First-principles data

At the PET-MAD-S 1.6 (machine-learned potential) level, Sn substituting for Al (site 2 of 2) in D022 VAl3 [I4/mmm] (1 in 27) shows a substitutional energy of 1.3 eV. According to PBEsol+D3, substitutional Br on the F site (site 6 of 6) in As2 F12 Zn1 [P-1, no. 2] (1 in 36) (remark: doubtful: it includes the strain energy of another functional's geometry) has a substitutional energy of 2.3 eV. At the optB88-vdW level, substitutional vanadium on the Mo site in ordered TaW0.5Mo0.5 [Fm-3m, no. 225] (1 in 8) (remark: doubtful: it includes the strain energy of another functional's geometry) shows a substitutional energy of 0.4 eV. According to PET-MAD-S 1.6 (machine-learned potential), substitutional In on the Y site in N2 Y1 Zr1 [P4/mmm, no. 123] (1 in 8) has a substitutional energy of 4.6 eV. According to vdW-DF-C09, K substituting for Ba in BaCaCdAs2 [Cmc21] (1 in 6) (remark: doubtful: it includes the strain energy of another functional's geometry) has a substitutional energy of 2.0 eV. At the optB88-vdW level, Hf substituting for Zr in Zr2AuGe2 [P4/mbm] (1 in 12) (remark: doubtful: it includes the strain energy of another functional's geometry) shows a substitutional energy of 0.5 eV. According to r2SCAN+SOC, Pb substituting for P in Ru2As3P [Pm] (1 in 4) (remark: doubtful: it includes the strain energy of another functional's geometry) has a substitutional energy of 2.4 eV. At the MACE-MPA-0 (machine-learned potential) level, Ni substituting for Pd (next to 2 Bi, 2 Mn and 8 Pd) in MnPd6Bi [P4/mmm] (1 in 24) shows a substitutional energy of 0.7 eV. According to PET-MAD-S 1.6 (machine-learned potential), substitutional Bi on the Sb site in Fr1 Pb1 Sb1 [C2/m, no. 12] (1 in 12) has a substitutional energy of 0.3 eV. According to MACE-MPA-0 (machine-learned potential), substitutional Sn on the Nb site in Al1 Nb1 O5 Sr1 [C2/c, no. 15] (1 in 4) has a substitutional energy of 4.7 eV. At the r2SCAN+D4 level, Hg substituting for Ga in InGaS2 [I4/mcm] (1 in 8) shows a substitutional energy of 2.3 eV. At the LDA level, Zn substituting for In (site 2 of 2) in In3BiTe4 [Pmmn] (1 in 12) (remark: doubtful: it includes the strain energy of another functional's geometry) shows a substitutional energy of 0.4 eV. At the HSE06 level, Cd substituting for Zn (next to 1 Rh, 9 Ti and 4 Zn) in Ti3RhZn2 [P4mm] (1 in 8) shows a substitutional energy of 0.7 eV. At the r2SCAN+rVV10 level, substitutional Cr on the Fe site (12-fold site) in Fe2 Ge1 [P-62m, no. 189] (1 in 18) (remark: doubtful: it includes the strain energy of another functional's geometry) shows a substitutional energy of 0.3 eV. At the SevenNet-l3i5 (machine-learned potential) level, substitutional Na on the Li site in lithium niobite (LiNbO2) [P63/mmc, no. 194] (1 in 8) shows a substitutional energy of 0.7 eV. At the PBEsol level, Ag substituting for Zr (8-fold site) in Mn5Si3-type Zr5Si3 [P63/mcm] (1 in 20) shows a substitutional energy of 2.1 eV. According to LDA, substitutional In on the Ga site in ordered Ga0.5Al0.5As0.25Sb0.75 [P-4m2, no. 115] (1 in 8) (remark: doubtful: it includes the strain energy of another functional's geometry) has a substitutional energy of 0.1 eV. At the HSE06 level, substitutional Zn on the Ag site in a sheet of Ag2 Br6 Tc1 (1 in 8) (remark: doubtful: the cells may differ in a second way, such as a distortion that only some of them made, so their differences needn't come from the stated change) shows a substitutional energy of -2.2 eV. At the r²SCAN level, substitutional Cd on the B site (site 2 of 5) in magnesium heptaboride (MgB7) [C2/m, no. 12] (1 in 56) shows a substitutional energy of 6.7 eV. According to rev-vdW-DF2, substitutional W on the Nb site in Al4 Nb2 Y1 [I4/mmm, no. 139] (1 in 8) (remark: doubtful: it includes the strain energy of another functional's geometry) has a substitutional energy of 0.5 eV. According to PBEsol, Y substituting for Sr in Sr2ScPd7P3 [I-4m2] (1 in 4) has a substitutional energy of -0.9 eV. At the PBEsol level, substitutional O on the N site in La2 N2 Ni1 [I4/mmm, no. 139] (1 in 10) shows a substitutional energy of -3.0 eV. According to SCAN, Na substituting for Ir in Ca5Ir3O12 [P-62m] (1 in 6) (remark: doubtful: it includes the strain energy of another functional's geometry) has a substitutional energy of 1.4 eV. At the PBEsol level, substitutional Ag on the Rh site (next to 12 Nb and 2 Rh) in Nb13 Rh3 [Amm2, no. 38] (1 in 6) shows a substitutional energy of 1.5 eV.